{"compound": "the reaction SiHCl3* → SiCl3* + H* on Si-terminated tetragonal WSi2(112) precovered with 8.0 Cl per nm²", "system": "1.24 nm² cell", "method": "optB88-vdW//rev-vdW-DF2", "remark": "the same calculation in rev-vdW-DF2 missed its lab check on clean surfaces' barriers; the surface itself rearranges; counts from the reactant's rearranged layer; the top may be too high, as its layer is in a higher form than the reactant's; may include a further rebuilding of the surface", "transition-state energy relative to the gas-phase reactant [eV]": 2.68}
{"compound": "the aqueous equilibrium [Fe(C3H2O4)2(H2O)2]⁻ + C3H2O4²⁻ ⇌ [Fe(C3H2O4)3]³⁻ + 2 H2O", "system": "ligand, in any protonation state: malonate", "method": "r2SCAN-D4/SMD//B3LYP-D4 with no outer waters", "remark": "the same calculation in ωB97M-V/SMD missed its lab check; the method's mean absolute error on like measurements is 10.1 log units", "log10 of the stability constant at 25 °C": 12.9}
{"compound": "a-Ta3N5", "system": "reaction Ta-N + NH3 → Ta-NH2 + H-N of one molecule with one Ta-N bond, at one 2.04 Å bond picked as typical, with the attacked Ta bonded to 6 N, and the leaving N to 4 Ta at angles of 99°, 112° and 127° to the bond", "method": "PBE0-D3(BJ) on r2SCAN+rVV10 geometries", "remark": "barely checked against measurements; a learned potential made the glass; other bonds change too; probably about 0.2 eV too low, to judge by coupled cluster on molecules; the search is unsure in glasses with a metal; the attacked bond doesn't fully break", "reaction barrier measured from the free molecule and the empty glass [eV]": 2.68}
{"compound": "an N vacancy near the interface of HfO2 on GaN(0001)", "system": "3.5 Å into the GaN from interface 2, the N face, (000-1), of GaN against HfO2, at a site bonded to 4 Ga", "method": "r²SCAN", "remark": "one site in one model; one charge is only metastable; the same calculation in HSE06 missed its lab check", "energy of the +1/0 transition level relative to the valence-band edge of GaN [eV]": 2.59, "energy of the +1/-1 transition level relative to the valence-band edge of GaN [eV]": 2.52, "energy of the 0/-1 transition level relative to the valence-band edge of GaN [eV]": 2.45}
{"compound": "alpha-quartz O2Si", "space_group": "P3_221, no. 154", "system": "nearest-neighbor Hf_{Si}–Cu_{i} pair, charge +2, spin 1/2, about C1 symmetry", "method": "r2SCAN on HSE06 geometries", "sum of Cu atomic spin populations [electrons]": 0.69, "sum of Hf atomic spin populations [electrons]": 0.00, "sum of O atomic spin populations [electrons]": 0.31, "sum of Si atomic spin populations [electrons]": 0.00}
{"compound": "Al-decorated O vacancy (2 Al for 2 adjacent Hf) near the interface of m-HfO2(001) on a-SiO2", "system": "0.2 Å into the monoclinic HfO2 from interface 1", "method": "HISS", "remark": "one site in one model; shallow levels aren't counted; a nearby site is lower; a lower state of another sort isn't counted; includes a wider rearrangement of the stack; its depth differs with its charge", "stable charge state with the Fermi level at the VBM of monoclinic HfO2 [e]": 2, "equilibrium charge state q for E_F at the monoclinic HfO2 CBM [e]": -2}
{"compound": "monoclinic O2Zr", "space_group": "P2_1/c, no. 14", "system": "nearest-neighbor Sc_{Zr}–V_{O} pair, charge 0, spin 1/2, on the O site with 3 Zr at a mean 2.09 Å, about C1 symmetry, nucleus: O with 2 Zr at 2.03 to 2.06 Å and 1 Sc at 2.13 Å, 3.62 Å from the atom with the most spin", "method": "DD-PBE0 on HSE06 geometries", "a_iso(¹⁷O) [MHz]": -8.87, "¹⁷O anisotropic HFCC A_aniso (A∥ = A_iso + 2A_aniso) [MHz]": -2.18, "¹⁷O quadrupolar coupling constant C_Q [MHz]": 0.81, "net unpaired spin inside the atomic Voronoi polyhedron [electrons]": 0.033}
{"compound": "homogeneous gas-phase protolytic reaction between Sn(CH3)(NH2)3 and NH3 producing Sn(NH2)4 and CH4", "method": "ωB97X-D3(BJ)", "Δ_rS(298 K, 1 bar) [J/(mol K)]": -27.3, "zero-point energy correction to the reaction enthalpy [kJ/mol]": 0.3}
{"compound": "monoclinic HfO2", "space_group": "P2_1/c, no. 14", "system": "nearest-neighbor Nb_{Hf}–Si_{Hf} pair, net spin 1 μB at charge +2 and 0 μB at charge +1", "method": "HSE06", "remark": "the same atoms are lower as another defect; the host also self-traps holes; from an extrapolated curve; such barriers missed their lab check, and real ones can be far lower", "activation barrier for capture of a hole at charge +1, Marcus model [eV]": 0.14}
{"compound": "ZrCp(NMe2)3 adsorbed on bare Si0.5Ge0.5(100), with buckled dimers (p(2×2))", "system": "coverage 0.82 per nm², intact", "method": "HSE06-D3//r2SCAN+rVV10", "remark": "the same calculation in r2SCAN+rVV10 missed its lab check; partly dissociated, with a bond stretched by over 18%; one random arrangement of the alloy", "binding energy to the surface (negative if bound) [eV]": -3.41}
{"compound": "the gas-phase oxidative addition CoCl2 + H2O → CoH(OH)Cl2", "method": "ωB97X-D3(BJ)", "remark": "a species has a lower, rearranged form", "interatomic distance of the former O–H bond in the product [Å]": 2.33, "Mayer bond order (MBO) of the cleaved O–H bond in the product": 0.03, "distance between the newly bonded Co and O atoms in the product [Å]": 1.70, "product Mayer bond order for the newly created Co–O bond": 1.17, "distance between the newly bonded Co and H atoms in the product [Å]": 1.41, "product Mayer bond order for the newly created Co–H bond": 0.81}
{"compound": "amorphous Ga-Zn oxide (Ga:Zn = 5:1)", "system": "O atom (bonded to 2 Ga and 1 Zn at 1.82 to 1.95 Å) (the lower in coupling of 2 such), defect-free, quenched sample 8", "method": "r²SCAN", "remark": "such values missed their lab check; a learned potential made the glass", "¹⁷O quadrupolar coupling constant C_Q [MHz]": 5.25, "asymmetry parameter η of the electric field gradient tensor": 0.68}
{"compound": "aqueous Si-O scission with HF2⁻ as the etching species (SiH2(GeH3)-OH cluster for SiGe)", "system": "3 further explicit waters, etchant at 1 mol/L, associative path", "method": "r2SCAN-D4/SMD//B3LYP-D4", "remark": "this method missed its lab check; the change with temperature is unreliable; rough, as its top isn't a saddle", "log10 of the reaction rate per bond in 1/s from the Eyring equation at 80 °C with 1 M etchant": 4.5}
{"compound": "Si(100)-(2×1):Cl with one Cl per dimer Si atom", "system": "one impact of a neutral 75 eV Ar atom, incident along the normal, aimed at a point 0.1 Å from the highest Si atom, on a line that passes 0.75 Å from Cl 1.9 Å above the top and 0.10 Å from Si at the top, slab at 0 K", "method": "r2SCAN molecular dynamics", "remark": "not checked against measurements; one trajectory, not a mean", "reflected Ar kinetic energy [eV]": 1.41, "E_out/E_in for reflected Ar [%]": 1.9, "kinetic energy of the Cl ejected from the front [eV]": 0.93, "exit angle of the Cl ejected from the front (from the normal) [degrees]": 52, "angle of reflection θ_r of Ar relative to the normal [°]": 40, "angle through which the reflected Ar projectile is deflected from its original direction [°]": 140}
{"compound": "Ru/o-Hf0.5Zr0.5O2/Ru stack in short circuit ((111)-oriented Pca2_1 film, (0001)-oriented metal)", "system": "6 cation planes thick, ordered alloy, hcp Ru strained to fit the film, abrupt single-domain model, polarization counted from cubic fluorite, with Ge in place of all the outermost cations at its top interface, polarized away from the top interface, planes counted from the interface that the polarization points away from", "method": "r2SCAN+rVV10", "remark": "not checked against measurements", "layer-resolved density of states at E_F for cation layer 1 [per eV per cation]": 0.039, "layer-resolved density of states at E_F for cation layer 2 [per eV per cation]": 0.0032, "layer-resolved density of states at E_F for cation layer 3 [per eV per cation]": 0.00016, "layer-resolved density of states at E_F for cation layer 4 [per eV per cation]": 0.00030, "layer-resolved density of states at E_F for cation layer 5 [per eV per cation]": 0.0055, "layer-resolved density of states at E_F for cation layer 6 [per eV per cation]": 0.12}
{"compound": "AlN", "system": "Cr_{Al} defect, net spin 2 μB at charge +1 and 3 μB at charge 0", "method": "r2SCAN + one-dimensional multiphonon theory with HSE06 coupling", "remark": "from an extrapolated curve; other routes probably dominate; such values missed their lab check badly, and real capture can be far faster", "electron capture cross section by direct multiphonon emission at room temperature for the defect in charge state +1 [cm²]": 6.7e-23}
{"compound": "diamond-cubic Ge", "space_group": "Fd-3m", "system": "Si on Ge's site next to Si on Ge's site, at the measured lattice, charge 0, D3d symmetry, local vibrational mode: the 2nd highest of 3, shared by the defect's Si and Si, 2-fold degenerate", "method": "r²SCAN", "3rd highest kinetic energy distribution (KED) fraction among the 4 germanium atoms 2.42 Å from the defect's silicon": 0.03, "4th highest kinetic energy distribution (KED) fraction among the 4 germanium atoms 2.42 Å from the defect's silicon": 0.03}
{"compound": "amorphous phase of In-Ga-Zn-O with 2:1:1 cation stoichiometry", "system": "O vacancy holding two H (charge 0)", "method": "r²SCAN", "remark": "not checked against measurements; a learned potential made the glass; with the core hole its sign may differ; some sites include a lasting rearrangement of the glass", "ΔBE(O 1s) (initial state, with defect minus without for the same atoms, mean over O at r ≤ 4 Å from the defect, 8-site average) [eV]": 0.02, "initial-state O 1s binding energy shift (averaged over O atoms within 4 Å of the defect, relative to the same atoms in the defect-free structure, minimum of 8 sites) [eV]": -0.20, "initial-state ΔE_B(O 1s) (mean for the defect's O neighbors within 4 Å, referenced to the same atoms in the defect-free cell, highest of 8 sites) [eV]": 0.16, "1σ scatter of initial-state O 1s core-level binding-energy shifts over 8 sites, each averaged over the O within 4 Å of the defect, with respect to the same atoms in the defect-free structure [eV]": 0.12}
{"compound": "Be+Si co-substituted rocksalt AlN (cation-site fractions: 25% Be, 25% Si)", "system": "stress-free, one quasi-random Al24Be12Si12N48 cell", "method": "r2SCAN+rVV10", "ECN(N)": 5.1, "d_mean(N), bond length [Å]": 1.917}
{"compound": "monolayer boron phosphide on a polar monolayer of α-In2Se3-type Ga2Se3", "system": "2×2 on √3×√3 cells, rotated by 30°, the polar layer strained to fit, the polar layer's dipole towards boron phosphide, which lies on its fourfold side", "method": "HSE06-D3(BJ) on r2SCAN+rVV10 geometries", "remark": "not checked against measurements", "vacuum-to-vacuum electrostatic potential step (top minus bottom) [V]": 1.441}
{"compound": "bare TiO2 anatase (101) surface", "system": "N atom (in C8H24N4Ta; bonded to 2 C and Ta) of the adsorbed product of the step Ta(NMe2)5 → Ta(NMe2)4* + NMe2*, coverage 0.86 per nm²", "method": "r2SCAN ΔSCF on r2SCAN+rVV10 geometries", "remark": "not checked against measurements; the product may have lower forms", "ΔBE(N 1s) referenced to N with 2 C neighbors and one Ta neighbor in gaseous Ta(NMe2)5, 5-atom average [eV]": 1.05, "initial-state part of the N 1s shift relative to N bonded to 2 C and Ta in gaseous Ta(NMe2)5, a mean over 5 such atoms [eV]": 2.25, "ΔBE_FS(N 1s) vs. N bonded to 2 C and Ta in gas-phase Ta(N(CH3)2)5, averaged over 5 such atoms [eV]": -1.20}
{"compound": "AsGa", "system": "nearest-neighbor Si_{As}–V_{As} pair, net spin 0 μB at charge +2 and 1 μB at charge +1", "method": "r²SCAN", "remark": "one charge is never the lowest (negative U); other motions may carry the capture; such barriers missed their lab check, and real ones can be far lower", "Marcus barrier height for electron trapping at the defect with charge +2 [eV]": 0.09}
{"compound": "rocksalt MgO with 2 Ti_Mg and 2 V_Mg per 16 f.u.", "system": "lowest arrangement found, stress-free, space group C2/m, pseudocubic axes a ≤ b ≤ c", "method": "r2SCAN+rVV10", "remark": "not checked against measurements", "length of lattice vector a [Å]": 4.177, "b [Å]": 4.178, "unit cell parameter c [Å]": 4.234, "unit-cell volume per formula unit (V/Z) [Å^3]": 18.47, "maximum deviation from 90° of the angles between lattice vectors [°]": 0.8}
{"compound": "reactant complex of the gas-phase ligand exchange InCl3 + Si(CH3)3(N(CH3)2) → In(N(CH3)2)Cl2 + SiCl(CH3)3", "system": "singlet", "method": "r2SCAN-D4//ωB97X-D3(BJ)", "remark": "not checked against measurements", "298 K enthalpy referenced to the isolated reactants [kJ/mol]": -136.2}